Calculated properties

Zr2Sn3S4Se6 (space group P3m1) / PET-OMat-S+D3(BJ) (machine-learned potential) / polycrystalline shear modulus in the Voigt-Reuss-Hill approximation 20.98 GPa / Hill-averaged Young's modulus 52.70 GPa / elastic constant C11 112.0 GPa / elastic constant C12 28.96 GPa / elastic constant C13 15.95 GPa / elastic constant C33 34.33 GPa